Computed values

Crystal	Symmetry	System	Method	Remark	Result
SiF2I2* → SiF2I* + I* step on the Si-terminated IrSi(011) slab (axes b < a < c)	-	-	optB88-vdW//rev-vdW-DF2	the same calculation in rev-vdW-DF2 missed its lab check	intrinsic activation energy of the surface step, from the adsorbed reactant 0.19 eV; transition-state energy referenced to the vapour-phase reactant -0.54 eV
Y3Pt2Ga9	Immm	r2SCAN structure, axes a < b < c	r2SCAN + Boltzmann transport with a constant relaxation time	this method missed its lab check on Hall coefficients for a constant mean free path; a component's sign depends on the scattering that is assumed; so anisotropic that a polycrystal's value can lie far from the mean	ordinary low-field Hall coefficient R_H for B ∥ a at 295 K (negative for electrons) 1.01 ×10⁻¹⁰ m³/C; ordinary Hall coefficient for B ∥ b and ω_cτ ≪ 1 at 295 K (R_H < 0 for electrons) 1.80 ×10⁻¹⁰ m³/C; weak-field ordinary Hall constant at 295 K for a c-axis field (positive if hole-like) 0.481 ×10⁻¹⁰ m³/C; orientation-averaged normal Hall coefficient at 295 K (low field, negative for n-type conduction) 1.10 ×10⁻¹⁰ m³/C
oxygen vacancy near the a-HfO2/a-SiO2 interface	-	5.4 Å into the amorphous SiO2 from interface 1, total charge +1, reaction: Si-H-Si → Si-Si + H on a nearby anion	HSE06 hybrid DFT	one path at one site in one model; not checked against measurements	barrier for the forward reaction 2.09 eV; back-reaction barrier, E_b,rev 2.32 eV; total-energy change from initial to final state -0.23 eV
α-cristobalite SiO2(101) with 4.9 single silanols per nm²	-	reaction O-H* + SiH3(NiPr2) → O-SiH2(NiPr2)* + H2 (first ligand exchange), 1.63 nm² cell	HSE06-D3(BJ)//r2SCAN+rVV10 with a CCSD(T) cluster correction	r2SCAN+rVV10 missed its lab check on barriers	forward barrier from the adsorbed state 1.77 eV; saddle-point energy relative to the reactant asymptote 0.89 eV; reverse activation barrier E_a,r with respect to the adsorbed products 2.55 eV; overall activation energy (maximum energy increase from any state to any later state, including desorption) 1.77 eV
gaseous MgI	-	name: magnesium monoiodide	ωB97X-D3(BJ)	-	Mg–I interatomic distance 2.543 Å
bare copper(111)	-	HfI4 adsorbed on a full inhibitor layer of acetic acid (bound by AcOH → C2H3O2* + ½ H2; 6.7 per nm²), less one molecule per cell,, simulation cell cross-section 1.48 nm²	transition-state theory on r2SCAN+rVV10	not checked against measurements; with estimated vibrations	E_a(molecular desorption, 250 °C) in the Arrhenius rate law 0.62 eV; log10(ν_des / s⁻¹) for desorption of the intact molecule at 250 °C 17.8; log10 of the rate coefficient for molecular desorption in s⁻¹ at 150 °C 10.4; log10 of the rate coefficient for molecular desorption in s⁻¹ at 250 °C 11.9; log10 of the rate coefficient for molecular desorption in s⁻¹ at 350 °C 12.8
TiCl4 on the N/Ti-terminated (100) surface of TiN	-	-	detailed balance with unit sticking on rev-vdW-DF2	this method missed its lab check on binding energies	log10 of the desorption rate constant in s⁻¹ at 200 °C -21.9; log10 of the desorption rate constant in s⁻¹ at 300 °C -15.0; log10 of the desorption rate constant in s⁻¹ at 400 °C -10.1
gas-phase dissociative ionization e⁻ + Al(nBu)Cl2 → AlCl2⁺ + nBu + 2 e⁻	-	-	r2SCAN-D4//ωB97X-D3(BJ)	not checked against measurements	thermochemical threshold E_th(0 K) 11.08 eV
Zr(NEtMe)4 adsorbed on Si(100)-(2×1), with one Cl on each dimer atom	-	coverage 0.42 × 10¹⁴ cm⁻², molecular state	r2SCAN+rVV10	the gap nearly closes, so it's sensitive to the cell and method	total Bader charge summed over the adsorbate atoms, net of nuclear charge 0.04 e; adsorption-induced change in vacuum level, ΔE_vac -0.04 eV
clean (0001) surface of ruthenium	-	C atom (bonded to 3 C and Ru; one of 2 alike) of intact adsorbed Ru(EtCp)2, 0.99 nm⁻² coverage	PBEsol ΔSCF on r2SCAN+rVV10 geometries	its lab check passed, but had no case like this; at best metastable, as a reacted form is lower; the hole is probably overscreened in this small cell; a charge-transfer final state, so the main line may lie higher	binding energy E_b of the carbon 1s level with respect to the Fermi energy after calibration to one experimental line 285.37 eV
Al-substituting Ru at the [001] symmetric tilt Σ5 (210) grain boundary in CsCl-type RuAl	-	1.19 nm² per antisite atom	DFT (PBEsol)	not checked against measurements	Rice-Wang change in cleavage energy per antisite atom, negative when the antisite atom embrittles, with the atom at its minimum-energy site on either fracture surface 0.81 eV
Sc- and F-doped o-Hf0.5Zr0.5O2 (Pca2₁), Sc on 6.25% of cation sites and F on 3.12% of anion sites	-	zero external stress, single Hf15Zr15Sc2O62F2 SQS cell, concerted ferroelectric switching by O migration across the cation layers via Pbcm	HSE06 on r2SCAN+rVV10 geometries	-	computed energy gap (at the transition state) 5.68 eV
B2 Ti1	P6/mmm	migration of the Co interstitial	optB86b-vdW on r2SCAN geometries	not checked against measurements	migration barrier within the (001) plane 0.21 eV; barrier to long-range 3D migration 1.76 eV
reaction cyclo[C(CH3)N(CH3)SiHN(CH3)]* → SiHN(C(CH3)(NCH3))(CH3)* on Ir(111)	-	-	harmonic transition-state theory on rev-vdW-DF2	this method missed its lab check on barriers	log10 of the forward rate coefficient in s⁻¹ at 200 °C 4.7; log10 of the forward rate coefficient in s⁻¹ at 300 °C 6.2; log10 of the forward rate coefficient in s⁻¹ at 400 °C 7.3; log10 of the reverse rate constant in s⁻¹ at 300 °C 6.2
unsupported (11-20) nanosheet of 10 cation layers taken from the wurtzite polymorph of ZnO (P6_3mc)	-	top and bottom surfaces each with 1 × (3 O exchanged for 2 N) per 29 Å² cell	r2SCAN+rVV10	not checked against measurements	mean Bader charge of the cations in cation layer 1, counted inward from the surface and averaged over the two faces 0.96 e; mean Bader charge of the cations in cation layer 2, counted inward from the surface and averaged over the two faces 1.09 e; mean Bader charge of the cations in cation layer 3, counted inward from the surface and averaged over the two faces 1.22 e; mean Bader charge of the cations in cation layer 4, counted inward from the surface and averaged over the two faces 1.26 e; mean Bader charge of the cations in cation layer 5, counted inward from the surface and averaged over the two faces 1.27 e
bare Ge(001)-2×1 surface	-	reaction PH3(g) → PH2* + H* (dissociative adsorption; PH2 goes to the Ga atom and H to the Ge atom) at the two atoms of one dimer (bare Ge and bare Ga), periodic surface cell, 2.56 nm²	RPBE//r2SCAN+rVV10	not checked against measurements; the adsorbed state is at another site	adsorption energy of the reactant before it reacts (negative values mean binding) -0.41 eV
SiO2/Si(001)	-	O atom (bonded to 2 Si at 1.62 to 1.64 Å with an angle of 118°; 2.7 Å from the defect's centre; 4.8 Å into the amorphous SiO2 from the interface) at an O vacancy (charge 0; 3.1 Å into the amorphous SiO2 from the interface) in a stack	r2SCAN ΔSCF on HSE06 geometries	atoms' shifts narrowly missed their lab check; one small model of the interface	O 1s BE shift vs. the same atom without the defect -0.37 eV
freestanding (001)-oriented HfO2 thin film 6 cation layers thick, cut from the ferroelectric orthorhombic Pca2_1 phase	-	polar axis c, each side gains 2 H2O for every 26 Å² cell, face names follow the film's polarization when cut	HSE06 on r2SCAN+rVV10 geometries	the same calculation in r2SCAN+rVV10 missed its lab check; the film left that phase as it relaxed, and what it became depends on the search; rough, as the bare film leaves this phase	total-energy change on adsorption per H2O added to the pristine slab (negative if stabilizing) -1.208 eV
amorphous multicomponent oxide with In, Ga and Zn cations in a mole ratio of 3:1:1	-	O atom (bonded to 3 In and 1 Ga; 3.29 Å from the defect) at an O vacancy holding two H (charge +2; as one H on metal and a hydroxyl; the missing O was bonded to 2 In and 2 Zn; nearest metals In at 2.0 Å, Zn at 2.2 Å, In at 2.4 Å, Zn at 2.7 Å and Zn at 3.1 Å)	r2SCAN meta-GGA	such values missed their lab check; a learned potential made the glass	¹⁷O NMR quadrupolar coupling parameter C_Q -1.33 MHz; asymmetry η_Q of the quadrupole coupling tensor 0.78
amorphous Si3N4 film surface with NH2 and NH site densities of 4.3 and 4.3 nm⁻², respectively	-	HfI4 adsorbed, simulation cell cross-section 1.16 nm²	transition-state theory on HSE06-D3(BJ)//r2SCAN+rVV10	not checked against measurements; includes a surface proton's move; one patch of a glass that a learned potential made; the slab has a lower form	E_a(molecular desorption, 250 °C) in the Arrhenius rate law 2.77 eV; log10 of the rate coefficient for molecular desorption in s⁻¹ at 150 °C -14.6; log10 of the rate coefficient for molecular desorption in s⁻¹ at 250 °C -8.3; log10 of the rate coefficient for molecular desorption in s⁻¹ at 350 °C -4.0; log10 of the rate coefficient for molecular desorption in s⁻¹ at 450 °C -0.9
V_O+H complex in a-InZnO with In:Zn = 1:5	-	q = -1, d(H–Zn) = 1.70 Å, d(H–In) = 2.08 Å, d_min(H···O) = 2.86 Å	r2SCAN meta-GGA	a learned potential made the glass; this method's wavenumbers just missed their lab check	top harmonic frequency among the H vibrations 1336 cm^-1; Bader net charge on hydrogen -0.50 e
the gas-phase dissociative ionization e⁻ + SbH2(OEt) → SbH(OEt) + H⁺ + 2 e⁻	-	-	B2GP-PLYP-D3(BJ)//ωB97X-D3(BJ)	not checked against measurements	thermochemical threshold E_th(0 K) 16.24 eV
amorphous indium-gallium oxide (3:1 In:Ga)	-	Ga atom (bonded to 4 O; 2.17 Å from the defect) at an O vacancy holding one H (charge +1; as H on metal; the missing O was bonded to 1 In and 2 Ga; nearest metals Ga at 1.8 Å, Ga at 2.2 Å, In at 2.3 Å, In at 3.2 Å and Ga at 3.2 Å)	HSE06 on r2SCAN geometries	such values missed their lab check; a learned potential made the glass	⁷¹Ga C_Q 41.8 MHz
gaseous TiCl3(O2CH)	-	-	PBE0-D3(BJ)	-	dipole moment 2.63 D; HOMO eigenvalue -9.21 eV; computed HOMO/LUMO gap, ΔE_H-L 5.52 eV; ZPE correction to the electronic energy 74.5 kJ/mol; S°_298 403 J/(mol K); harmonic vibrational frequency of the most intense IR band 512 cm^-1
2H-WSe2	P63/mmc	interstitial Na	HSE06 hybrid DFT	a lower state may be missing; this method missed its lab check	max. stable charge state q 1 e; q_min (lowest stable charge state) 0.00 e
Ba-doped tetragonal (P42/nmc) Hf0.75Zr0.25O2 with Ba on 3.12% of cation sites and compensating vacancies on 1.56% of O sites	-	unstressed, disorder represented by a single Hf23Zr8BaO63 quasirandom cell	r2SCAN+rVV10	the tetragonal cell is distorted, and is tetragonal only on average	density 9.281 g/cm³; effective polar-mode frequency 231 cm^-1
dissociative electron attachment to gas-phase NFBr yielding NF⁻ + Br	-	-	PBE0-D3(BJ)//ωB97X-D3(BJ)	not checked against measurements	thermochemical threshold E_th(0 K) 1.45 eV
Mn(EtCp)2 adsorbed on hydroxylated α-Al2O3(0001), with 15.3 bridging OH per nm²	-	coverage 0.73 × 10¹⁴ cm⁻², molecular state	RPBE-D3//r2SCAN+rVV10	not checked against measurements	E_ad (negative values indicate attraction to the surface) -1.06 eV
surface dissociation step NH3* + * → NH2* + H* on Al/Ir-terminated IrAl(110)	-	-	r2SCAN+rVV10//rev-vdW-DF2	not checked against measurements	reaction energy with each species adsorbed separately -0.23 eV
intermediate in the gas-phase ligand metathesis MoCl4 + AlI3 → MoCl3I + AlClI2	-	2S + 1 = 3, old and new bonds coexisting	ωB97M-V//ωB97X-D3(BJ)	not checked against measurements	enthalpy at 298 K with respect to the infinitely separated reactants -82.0 kJ/mol
hydrolytic cleavage in water of the germanium–hydrogen bond of germanium modeled as a GeH(GeH3)(OH)–H cluster	-	in neat water with 3 additional explicit waters, direct route without adduct formation	B3LYP-D4/C-PCM	this method missed its lab check; ωB97M-V's barriers for Ge and SiGe are far above those from measured etch rates	Gibbs free energy at 25 °C of the upper point relative to the lower point (points taken from the ωB97M-V barrier) 162.4 kJ/mol
Si dangling bond with mixed back-bonding (two C, one N) near nitrided-SiO₂-covered 4H-SiC(11-20)	-	0.7 Å into the 4H-SiC from interface 2	TASK	one site in one model; the same calculation in HSE06 failed its lab check	thermodynamic charge-state transition energy (+1/0) measured from the valence band top of 4H-SiC 1.07 eV; thermodynamic charge-state transition energy (0/-1) measured from the valence band top of 4H-SiC 2.63 eV